Crystal	Space group	System	Method	Remark	Result
o-hafnium(IV) oxide	Pca21	C–Y defect pair (C_O–Y_Hf), charge 0, spin 1/2, on the O site with 4 Hf at a mean 2.18 Å, about C1 symmetry, nucleus: Hf with 7 O at 1.99 to 2.26 Å, 4.54 Å from the atom with the most spin	DFT-HSE06	the electron may be partly the host's own	Voronoi spin population of the atom 0.004 electrons; integrated d spin density inside the atomic PAW sphere 0.004 electrons
3C-SiC	F-43m	Ag on Si's site, 3C polytype, charge -2, spin 1/2, about C3v symmetry, nucleus: Si with 4 C at 1.87 to 1.89 Å, 4.6 Å from the atom with the most spin, mean of 3 alike	PBEsol on HSE06 geometries	a mean over unlike nuclei or directions	Voronoi spin population of the atom 0.003 electrons